trigonal Mn2NBr in P3m1, No. 156 (on the lattice of Co2NBr) was studied in GGA-PBEsol (remark: doubtful), where its ⟨vF⟩ equals 2.020 10⁵ m/s and its highest spin magnetic moment among all atomic sites equals 2.388 μ_B.
Within r²SCAN, tetragonal BaPdO2 in P4/mmm, No. 123 is found to have a ⟨vF⟩ of 2.692 10⁵ m/s.
Within GGA-PBEsol, orthorhombic IrAl3 in Pmm2, No. 25 is found to have a ⟨vF⟩ of 4.779 10⁵ m/s.
Within LDA, trigonal Ge3C in P3m1, No. 156 (-1.6% biaxial strain in the (0001) plane) (remark: doubtful) is found to have a ⟨vF⟩ of 4.891 10⁵ m/s.
trigonal TiTeSe in P3m1, No. 156 (on the lattice of PdTeSe) was studied in LDA, where its ⟨vF⟩ equals 2.271 10⁵ m/s.
NiAs-type VP was studied in WC (remark: doubtful), where its ⟨vF⟩ equals 2.309 10⁵ m/s.
hexagonal In2NP in P-6m2, No. 187 was studied in GGA-PBE, where its ⟨vF⟩ equals 2.291 10⁵ m/s.
Within LDA, rhombohedral MnZnPBr in R3m, No. 160 is found to have a ⟨vF⟩ of 2.712 10⁵ m/s and a highest spin magnetic moment among all atomic sites of 4.061 μ_B.
Within optB88-vdW, hexagonal TaSi in P63/mmc, No. 194 (at 1.5 GPa) (remark: doubtful) is found to have a ⟨vF⟩ of 3.743 10⁵ m/s.
trigonal Mn2STe in P3m1, No. 156 (on the lattice of Cd2STe) was studied in GGA-PBEsol, where its ⟨vF⟩ equals 1.442 10⁵ m/s and its highest spin magnetic moment among all atomic sites equals 4.325 μ_B.
CsCl-type MgAg was studied in rVV10 (remark: doubtful), where its ⟨vF⟩ equals 12.67 10⁵ m/s.
cubic Mo2Ni in Fm-3m, No. 225 was studied in r²SCAN (remark: doubtful), where its ⟨vF⟩ equals 3.649 10⁵ m/s.
Within r2SCAN+rVV10, hcp Ag in P63/mmc (remark: doubtful) is found to have a ⟨vF⟩ of 13.86 10⁵ m/s.
Within LDA, orthorhombic WMoN2 in Pmm2, No. 25 (-2% uniaxial strain along [100]) is found to have a ⟨vF⟩ of 5.368 10⁵ m/s.
Within GGA-PBEsol, hexagonal GeZrN2 in P-6m2, No. 187 is found to have a ⟨vF⟩ of 2.595 10⁵ m/s.
cubic LiRuZn2 in Fm-3m, No. 225 (on the lattice of ScRuZn2) was studied in GGA-PBE, where its ⟨vF⟩ equals 4.265 10⁵ m/s.